First-principles data

| Formula | Space group | lab value | Functional | Result |
|---|---|---|---|---|
| Ra₂SrPoO₆ | R-3, No. 148 | - | r2SCAN | DOS effective mass md* of the conduction band 0.49 mₑ; conduction-band effective DOS at 300 K 8.6e+18 cm⁻³; energy separation between the two lowest conduction bands 3.54 eV; hole effective mass mp* 4.1 mₑ; hole density-of-states effective mass 10 mₑ; NV (300 K) 8.5e+20 cm⁻³ |
| SrMgSb₂ | P4/nmm, No. 129 | - | r2SCAN+rVV10 | average Bader volume of Sr 20.8 Å³; average Bader volume of Mg 7.2 Å³; average Bader volume of Sb 45.3 Å³ |
| La₄PtAsTe₂ | P2/m, No. 10 | - | r2SCAN+rVV10 | formation energy from the elements -1.67 eV/atom |
| SrCuScSe₃ | Cmcm, No. 63 | - | r2SCAN | DOS effective mass md* of the conduction band 0.87 mₑ; conduction-band effective DOS at 300 K 2e+19 cm⁻³; energy separation between the two lowest conduction bands 0.16 eV; hole effective mass mp* 0.63 mₑ; hole density-of-states effective mass 0.76 mₑ; NV (300 K) 1.7e+19 cm⁻³ |
| C8H10CdClN5O2S2 | P21 | - | r2SCAN+rVV10 | EFG Vzz (Cd) 7.66 ×10²¹ V/m²; η of the EFG at Cd 0.97; EFG Vzz (Cl) 5.44 ×10²¹ V/m²; η of the EFG at Cl 0.60; abs(CQ) for Cl 10.7 MHz; highest Cl NQR frequency 5.68 MHz |
| Zr2Rh5AlB2 | P4/mbm | - | r2SCAN | CIELAB lightness L* 76; CIELAB a* 1; b* value 7; chroma (C*ab) 7 |
| GaAl₁₄Si | Amm2, No. 38 | - | r2SCAN | imaginary part of the interband dielectric function at 3 eV 6.2; imaginary part of the interband dielectric function at 5 eV 1.3 |
| Cu₃Ti(PO₄)₄ | Pm, No. 6 | - | r2SCAN | bulk modulus B 45 GPa |
| TlAc2AgS4 | Cmcm | - | r2SCAN+rVV10 | formation energy from the elements -1.66 eV/atom |
| Pd6In2Bi | P-62m | - | r2SCAN | mean imaginary dielectric constant ε₂ due to interband transitions at wavelengths of 800 to 2500 nm 38 |
| BaAg₄In₂ | I4/mcm, No. 140 | - | r2SCAN | density of states at the Fermi energy 0.46 per eV per atom |
| MgRh4Zn5 | C2/m | - | r2SCAN | atomic volume 13.6 Å^3/atom |
| Y₂Au₅Ga₃ | Cmc2₁, No. 36 | - | r2SCAN | ωp 3.36 eV; Fermi-surface rms average of vF 4.50 ×10⁵ m/s; ρλ 21.4 ×10⁻¹⁶ Ω m²; lowest free-carrier plasma energy 2.34 eV; ωp,max 4.13 eV; ρ × λ (best axis) 14.5 ×10⁻¹⁶ Ω m² |
| plutonium trifluoride | P6₃/mmc, No. 194 | PuF3 (P-3c1): refractive index 1.685 (at 589 nm, along c) | r2SCAN shifted to the HSE06 gap | long-wavelength refractive index 1.69; high-frequency dielectric constant ε∞ 2.84; n at 589 nm 1.70; long-wavelength refractive-index anisotropy 0.022; refractive-index anisotropy at 589 nm 0.023; Abbe number 58 |
| WNi₂Rh | Pmmn, No. 59 | - | r2SCAN | mean Bader effective charge QB of W 0.95 e; mean Bader effective charge QB of Ni -0.18 e; mean Bader effective charge QB of Rh -0.60 e |
| Li₃CeZr₂S₆ | C2/m, No. 12 | - | r2SCAN | formation energy from the elements -1.81 eV/atom |